Calculated properties

compound & symmetry & case & theory & remark & result & experimental value \\
\hline
ordered Sr$_{0.5}$Ca$_{0.5}$CuO$_2$ & P4/mmm & - & DFT (PBEsol) & - & density of states within about 0.4 eV of the Fermi level 0.186 states/eV per atom & - \\
Hf4ZrCN4 & R3m & As substituting for N (site 4 of 4), 25% As & DFT (PBE) & - & density of states within about 0.4 eV of the Fermi level 0.332 states/eV per atom & - \\
rutile VO2 & P42/mnm & neutral N interstitial, 24-atom cell & DFT (PBEsol) & - & density of states within about 0.4 eV of the Fermi level 0.502 states/eV per atom; spin polarisation near the Fermi level 61.11 %; net spin moment of the cell 6.591 μB; largest spin moment on one atom 1.048 μB & - \\
GaTa4Se8 & F-43m & neutral Ga-on-Se antisite (3-fold site), 26-atom cell & DFT (PBEsol) & - & density of states within about 0.4 eV of the Fermi level 0.390 states/eV per atom & - \\
Hf$_2$Ta$_3$C$_5$ & I4/mmm & O$_\text{C}$ (next to 6 Ta), 10% O doping & DFT (PBEsol) & - & density of states within about 0.4 eV of the Fermi level 0.319 states/eV per atom & - \\
CoVZrSi$_2$ & I$\bar{4}$m2 & Ge$_\text{Si}$, 25% Ge doping & DFT (PBEsol) & - & density of states within about 0.4 eV of the Fermi level 0.849 states/eV per atom; spin polarisation near the Fermi level 15.47 %; net spin moment of the cell 3.801 μB; largest spin moment on one atom 0.865 μB & - \\
Nb$_5$SbO$_6$ & I4/mmm & - & r2SCAN+rVV10 & - & density of states within about 0.4 eV of the Fermi level 0.334 states/eV per atom & - \\
corundum V$_2$O$_3$ & R$\bar{3}$c & - & DFT (PBE) & - & density of states within about 0.4 eV of the Fermi level 0.459 states/eV per atom; spin polarisation near the Fermi level 42.19 %; largest spin moment on one atom 1.240 μB & ordered moment = 1.2 μB (for V) \\
NbS2 & - & neutral S vacancy in a sheet, 36-atom cell & r2SCAN+SOC & - & density of states within about 0.4 eV of the Fermi level 0.505 states/eV per atom & - \\
NbMo2 & Fmmm & Ta substituting for Nb, 12.5% Ta & DFT (PBE) & - & density of states within about 0.4 eV of the Fermi level 0.584 states/eV per atom & - \\
NiMgH$_2$ & P4/mmm & V$_\text{H}^{0}$, (001) biaxial strain ε = +1% (indexed on the ordered crystal's axes), 32 atoms per cell & DFT (PBEsol) & - & density of states within about 0.4 eV of the Fermi level 0.176 states/eV per atom & - \\
ordered Mg$_{0.5}$Cd$_{0.5}$Se$_{0.25}$Te$_{0.75}$ & Pmmm & Se$_\text{Te}^{0}$ (next to 2 Cd and 4 Mg), supercell of 32 atoms & r2SCAN+D3(BJ)-ATM & - & density of states within about 0.4 eV of the Fermi level 0.094 states/eV per atom & - \\
fluorite-type Sn$_2$Pt & Fm$\bar{3}$m & V$_\text{Pt}^{0}$, supercell of 24 atoms & DFT (PBE) & doubtful & density of states within about 0.4 eV of the Fermi level 0.388 states/eV per atom & - \\
TaMoS$_2$Se$_2$ & P3m1 & Sb$_\text{S}$ (next to 3 Ta), 1/8 substitution & rev-vdW-DF2 & - & density of states within about 0.4 eV of the Fermi level 0.365 states/eV per atom & - \\
Ti3MoSi8 & C2 & Hf substituting for Ti (site 2 of 2), 1 in 15 & DFT (PBE) & - & density of states within about 0.4 eV of the Fermi level 0.412 states/eV per atom & - \\
PtTiZr$_2$Si$_4$ & Pm & Nb$_\text{Zr}$ (15-fold site), 25% Nb doping & r2SCAN meta-GGA & - & density of states within about 0.4 eV of the Fermi level 0.481 states/eV per atom & - \\
Ge$_3$C & P3m1 & Sb$_\text{Ge}$ (next to 4 Ge), 1/27 substitution & DFT (PBEsol) & - & density of states within about 0.4 eV of the Fermi level 0.238 states/eV per atom & - \\
rock-salt AlAs & - & Cd$_\text{Al}$, 1/16 substitution & DFT (PBEsol) & - & density of states within about 0.4 eV of the Fermi level 0.393 states/eV per atom & - \\
ReMo$_3$S$_8$ & Pmm2 & I$_\text{S}$ (site 1 of 4), 1/16 substitution & PBE+D3(BJ) & doubtful & density of states within about 0.4 eV of the Fermi level 0.196 states/eV per atom & - \\
ordered W$_{0.25}$Mo$_{0.75}$N & P$\bar{6}$m2 & O$_\text{N}$ (next to 3 Mo and 3 W), 25% O doping & DFT (PBEsol) & - & density of states within about 0.4 eV of the Fermi level 0.480 states/eV per atom & - \\
Ni$_5$Cu$_3$ & I4/mmm & - & r2SCAN meta-GGA & doubtful & density of states within about 0.4 eV of the Fermi level 0.988 states/eV per atom; spin polarisation near the Fermi level -61.80 % & - \\
IrPtSi2 & Cm & - & DFT (PBE) & - & density of states within about 0.4 eV of the Fermi level 0.158 states/eV per atom & - \\
Cr$_2$HgS$_4$ & I4$_1$/amd & - & DFT (PBE) & doubtful & density of states within about 0.4 eV of the Fermi level 0.070 states/eV per atom; spin polarisation near the Fermi level 36.39 % & - \\
Ta3PtS8 & - & sheet & DFT (PBE) & - & density of states within about 0.4 eV of the Fermi level 0.535 states/eV per atom; highest zone-centre vibration of the computed cell 339.8 cm⁻¹ & - \\